## Co2Mo in I41/amd
PET-OMat-S (machine-learned potential) results
remark: without LO-TO splitting
highest Γ-point phonon frequency: 249 cm-1